Computed values

With DFT-r2SCAN, we obtain for the (321) surface plane of intermetallic NdMg₁₂ (I4/mmm) a surface energy σ of 0.88 J/m². With DFT-r2SCAN, we obtain for the (0001) surface plane of lanthanum aluminum silicide LaAlSi₂ (P3̄m1) a surface energy σ of 0.86 J/m². With DFT-r2SCAN, we obtain for the (103) surface plane of intermetallic Ta₂Sn (I4/mmm) a surface energy σ of 1.87 J/m². With DFT-r2SCAN, we obtain for the (112) surface of BaCuZn2 (Cmcm) a surface energy σ of 0.72 J/m². Calculations on the (100) surface plane of tantalum niobium boride Ta₂NbB₂ (P4/mbm) with DFT-r2SCAN yield a surface energy σ of 3.41 J/m². Calculations on the (101̄1) surface plane of Sr₇ZrSi₆O₂₁ (R3̄) with DFT-r2SCAN yield a surface energy σ of 1.11 J/m². Calculations on the (001) surface plane of AsTeSe₄ (C2/m) with r2SCAN+D3 yield a surface energy σ of 0.25 J/m². With r2SCAN+rVV10, we obtain for the (201) surface of YNi2Ga (Pnma) (no spin) a surface energy σ of 1.75 J/m². Calculations on the (1̄12) surface plane of ordered Sb₂Se₂.₆₂₅S₀.₃₇₅ (P1̄) with r2SCAN+rVV10 yield a surface energy σ of 0.28 J/m². Calculations on the (0001) surface of Ba8Nb7O24 (P-3m1) with DFT-r2SCAN yield a surface energy σ of 0.66 J/m². With DFT-r2SCAN, we obtain for the (101̄2) surface plane of lithium barium phosphide LiBaP (P6₃/mmc) a surface energy σ of 0.64 J/m². With r2SCAN+rVV10, we obtain for the (011) surface of Cu2MgIn2S5 (C2221) a surface energy σ of 0.68 J/m². Calculations on the (201̄) surface plane of intermetallic La₆Ir₃Zn (P2₁/m) with DFT-r2SCAN yield a surface energy σ of 0.54 J/m². Calculations on the (001) surface plane of nickel rhodium silicide Ni₃RhSi₄ (Pm) (spin-paired calculation) with DFT-r2SCAN yield a surface energy σ of 1.95 J/m². With DFT-r2SCAN, we obtain for the (21-30) surface of SrTa4O11 (P6322) a surface energy σ of 1.24 J/m². With r2SCAN+rVV10, we obtain for the (112̄6) surface plane of ordered Hg₀.₂Cd₀.₈S (R3m) (remark: perhaps lowered by a distortion) a surface energy σ of 0.70 J/m². With DFT-r2SCAN, we obtain for the (100) surface plane of indium tungsten oxide In₂W₃O₁₂ (Pbcn) a surface energy σ of 0.44 J/m². Calculations on the (100) surface plane of luzonite-type Ga₀.₇₅Al₀.₂₅As with DFT-r2SCAN yield a surface energy σ of 0.96 J/m². With DFT-r2SCAN, we obtain for the (100) surface plane of lead magnesium oxide Pb₂MgO₅ (Cmcm) a surface energy σ of 0.72 J/m². With DFT-r2SCAN, we obtain for the (101) surface plane of beryllium gallium sulfide BeGa₂S₄ (I4̄) (remark: may be polar) a surface energy σ of 0.60 J/m². With DFT-r2SCAN, we obtain for the (101) surface plane of intermetallic TiIr (P4/mmm) a surface energy σ of 1.85 J/m². With DFT-r2SCAN, we obtain for the (0001) surface plane of intermetallic La₂AgIn₃ (P3m1) a surface energy σ of 0.99 J/m². Calculations on the (331) surface of NiZnSb (F-43m) (no spin) with DFT-r2SCAN yield a surface energy σ of 1.04 J/m². With DFT-r2SCAN, we obtain for the (10-13) surface of LuCu2Ga (P63/mmc) a surface energy σ of 1.47 J/m².